When a P atom occupying an O lattice site ($\mathrm{P_{O}}$) in scheelite-type lead tungstate (site fraction 1/16) is calculated with r2SCAN+rVV10, the total spin moment m$_s$ of the cell is 1 μB and the highest spin moment of any atom is 0.304 μB.
We ran PBE+D3 on Te substituting for I in AuI (P42/ncm) (under +3% of biaxial strain in the (001) plane, 25% Te) (remark: doubtful: the moment doesn't fit the electron count, so bands are partly filled on this k-mesh) and found that its total spin moment m$_s$ of the cell is 0.667 μB and its highest spin moment of any atom is 0.240 μB.
When a Hg atom occupying a Ga lattice site ($\mathrm{Hg_{Ga}}$) in ordered CuIn$_{0.5}$Ga$_{0.5}$O$_2$ (P$\bar{3}$m1) (site fraction 1/4) is calculated with PBE+D3(BJ), the total spin moment m$_s$ of the cell is 1.008 μB and the highest spin moment of any atom is 0.095 μB.
When a neutral Be vacancy ($\mathrm{V_{Be}}$) in RbBe$_2$BO$_3$F$_2$ (R32) (supercell size: 36 atoms) is calculated with r2SCAN+D3(BJ), the total spin moment m$_s$ of the cell is 2 μB and the highest spin moment of any atom is 0.403 μB.
When a N atom occupying an O lattice site ($\mathrm{N_{O}}$) (next to 1 Al and 2 Ga) in GaAlO$_3$ (P2$_1$) (x_N = 16.7%) is calculated with PBE, the total spin moment m$_s$ of the cell is 1 μB and the highest spin moment of any atom is 0.287 μB.
When a neutral H vacancy ($\mathrm{V_{H}}$) in a sheet of LiOH (lithium hydroxide) (supercell size: 24 atoms) is calculated with WC, the total spin moment m$_s$ of the cell is 1 μB and the highest spin moment of any atom is 0.901 μB.
When a vanadium atom occupying a Ti lattice site (site 2 of 3) in TiSiC$_2$ (P3m1) (site fraction 1/12) is calculated with PBEsol (remark: doubtful: the moment doesn't fit the electron count, so bands are partly filled on this k-mesh), the total spin moment m$_s$ of the cell is 0.878 μB and the highest spin moment of any atom is 0.155 μB.
When a Bi atom occupying a Cd lattice site ($\mathrm{Bi_{Cd}}$) in ordered Cd$_{0.25}$Zn$_{0.75}$S$_{0.75}$Se$_{0.25}$ (R3m) (site fraction 1/4) is calculated with PBEsol, the total spin moment m$_s$ of the cell is 0.923 μB and the highest spin moment of any atom is 0.252 μB.
We ran PBEsol on a neutral Sr vacancy ($\mathrm{V_{Sr}}$) (site 1 of 2) in ordered Ba$_{0.5}$Sr$_{0.5}$Hf$_{0.5}$Zr$_{0.5}$O$_3$ (P4/mmm) (supercell size: 40 atoms) and found that its total spin moment m$_s$ of the cell is 0.091 μB and its highest spin moment of any atom is 0.008 μB.
When a Fe atom occupying a W lattice site ($\mathrm{Fe_{W}}$) (next to 6 S) in a sheet of W$_2$MoS$_4$Se$_2$ (x_Fe = 16.7%) is calculated with r2SCAN, the total spin moment m$_s$ of the cell is 2 μB and the highest spin moment of any atom is 1.552 μB.
We ran PBEsol on a Bi atom occupying a Zn lattice site ($\mathrm{Bi_{Zn}}$) in MgZn$_2$Te$_3$ (Imm2) (site fraction 1/10) and found that its total spin moment m$_s$ of the cell is 1 μB and its highest spin moment of any atom is 0.262 μB.
We ran PBEsol on a neutral Al vacancy in Cu2GaAlO4 (P-3m1) (32-atom cell) and found that its total spin moment m$_s$ of the cell is 3.001 μB and its highest spin moment of any atom is 0.235 μB.
When a Cd atom occupying a Na lattice site ($\mathrm{Cd_{Na}}$) (site 2 of 2) in ordered NaTa$_{0.5}$Nb$_{0.5}$O$_3$ (R3) (site fraction 1/6) is calculated with PBEsol (remark: doubtful), the total spin moment m$_s$ of the cell is 0.186 μB and the highest spin moment of any atom is 0.037 μB.
When a neutral Li vacancy ($\mathrm{V_{Li}}$) in LiGaSiO$_4$ (C2/m) (supercell size: 28 atoms) is calculated with LDA (remark: doubtful: the moment doesn't fit the electron count, so bands are partly filled on this k-mesh), the total spin moment m$_s$ of the cell is 0.763 μB and the highest spin moment of any atom is 0.131 μB.
We ran PBE on a neutral As vacancy ($\mathrm{V_{As}}$) (site 6 of 7) in GaAl$_6$As$_7$ (Cm) (supercell size: 42 atoms) (remark: doubtful) and found that its total spin moment m$_s$ of the cell is 0.934 μB.
We ran PBE on an As atom occupying a Se lattice site ($\mathrm{As_{Se}}$) (next to 3 Co and 1 Cu) in CuCo$_4$AlSe$_8$ (F$\bar{4}$3m) (x_As = 6.25%) (remark: doubtful: the moment doesn't fit the electron count, so bands are partly filled on this k-mesh) and found that its total spin moment m$_s$ of the cell is 0.758 μB and its highest spin moment of any atom is 0.113 μB.
We ran HSEsol on a C atom occupying a N lattice site ($\mathrm{C_{N}}$) (next to 2 Al and 4 Ga) in Al$_2$GaN$_3$ (I4/mmm) (site fraction 1/15) (remark: doubtful) and found that its total spin moment m$_s$ of the cell is 0.000 μB and its highest spin moment of any atom is 0.000 μB.
We ran HSE06 on a neutral Nb vacancy ($\mathrm{Vac_{Nb}}$) in VNbO$_4$ (I4$_1$md) (supercell size: 36 atoms) and found that its total spin moment m$_s$ of the cell is 7 μB and its highest spin moment of any atom is 1.514 μB.
We ran B3LYP on a C atom occupying a N lattice site ($\mathrm{C_{N}}$) (site 1 of 6) in In$_2$Ga$_3$YN$_6$ (P3m1) (x_C = 16.7%) (remark: doubtful) and found that its total spin moment m$_s$ of the cell is 0.120 μB and its highest spin moment of any atom is 0.064 μB.
We ran PBEsol on a Sc atom occupying a Zr lattice site ($\mathrm{Sc_{Zr}}$) (site 1 of 2) in HfZr$_2$GeO$_8$ (Pm) (site fraction 1/4) and found that its total spin moment m$_s$ of the cell is 1 μB and its highest spin moment of any atom is 0.232 μB.
We ran LAK on a Lu atom occupying a Sr lattice site ($\mathrm{Lu_{Sr}}$) in SrCu$_2$O$_2$ (Fddd) (site fraction 1/6) (remark: doubtful) and found that its total spin moment m$_s$ of the cell is 0.336 μB and its highest spin moment of any atom is 0.012 μB.
When a neutral Bi vacancy ($\mathrm{V_{Bi}}$) (site 2 of 3) in Bi$_3$SbSTe$_5$ (P1) (supercell size: 30 atoms) is calculated with vdW-DF-cx (remark: doubtful: the moment doesn't fit the electron count, so bands are partly filled on this k-mesh), the total spin moment m$_s$ of the cell is 0.634 μB and the highest spin moment of any atom is 0.171 μB.
When In substituting for Si (site 1 of 2) in SnSi3O8 (C2/m) (1 in 9) is calculated with PBE (remark: doubtful: the moment doesn't fit the electron count, so bands are partly filled on this k-mesh), the total spin moment m$_s$ of the cell is 0.891 μB and the highest spin moment of any atom is 0.188 μB.
We ran LDA on a Sn atom occupying an In lattice site ($\mathrm{Sn_{In}}$) in a sheet of BiInS$_3$ (site fraction 1/7) and found that its total spin moment m$_s$ of the cell is 1 μB and its highest spin moment of any atom is 0.222 μB.